Computed values

formula; case; theory; remark; result
a free-standing (011) film of 8 cation layers cut from polar orthorhombic (Pca21) ZrO2; polar axis c, with 1 × (O replaced by NH) on each face per 38 Å² cell, faces named by its polarization as cut; one-shot HSE06 on r²SCAN+rVV10 orbitals and geometries; "not checked against measurements; the film left that phase as it relaxed, and what it became depends on the search; rough, as the bare film leaves this phase"; reaction energy relative to the bare film per O replaced by NH, with NH3 consumed and H2O released (negative if favorable) 1.171 eV
freestanding (111)-oriented film of R3-phase HfO2 (5 cation layers thick); indexed on a 5.1 × 5.1 × 5.1 Å cell, with 2 H2O taken up on each face per 44 Å² cell, faces named by its polarization as cut; one-shot HSE06 on r²SCAN+rVV10 orbitals and geometries; "the same calculation in r2SCAN+rVV10 missed its lab check; the film left that phase as it relaxed, and what it became depends on the search; rough, as the bare film leaves this phase"; mean H2O uptake energy per molecule, relative to the adsorbate-free film (negative if downhill) -1.290 eV
a free-standing (001) film of 6 cation layers cut from polar orthorhombic (Pca21) Hf0.5Zr0.5O2; polar axis c, Hf and Zr in alternate planes, with 1 × (Cl⁻ added on the positive face and H⁺ added on the negative face) per 26 Å² cell; HSE06 on r²SCAN+rVV10 geometries; "not checked against measurements; rough, as the bare film leaves this phase"; HCl adsorption energy per pair of charges placed on the faces, relative to the clean slab (negative if exothermic) -1.045 eV